Calculated properties

Compound & Symmetry & System & Functional & Result \\
\hline
cubic silicon & #206 & Ru on a lattice site, on 1 of 64 sublattice sites & r²SCAN & substitution energy 0.3 eV \\
tetragonal SrCa2LaRu & #123 & neutral vacancy on the La sublattice, calculated in a cell of 30 atoms & MGGAC & density of states within about 0.4 eV of the Fermi energy 0.845 states/eV per atom \\
rhombohedral Ni2CuAl5 & #160 & (11-20) facet, film 6.9 angstroms in thickness & HSE03 & density of states within about 0.2 eV of the Fermi energy 0.410 states/eV per atom \\
orthorhombic antiperovskite Sr3SiO & - & (100) facet, film 10.6 angstroms in thickness & GGA-PBEsol & E_vac − E_CBM 1.7 eV \\